{"compound": "Ba3Y2S6", "space_group": "I4/mmm", "system": "+3.38% shear strain between [100] and [001]", "method": "PET-MAD-S 1.6+D3(BJ) (machine-learned potential)", "strain energy [meV atom⁻¹]": 1.377, "shear stress [GPa]": 0.429}